First-principles data

- Pt2GaSb (P-6m2): r2SCAN mean atoms-in-molecules (AIM) basin volume for Pt 21.3 Å³, mean atoms-in-molecules (AIM) basin volume for Ga 13.7 Å³, mean atoms-in-molecules (AIM) basin volume for Sb 19.1 Å³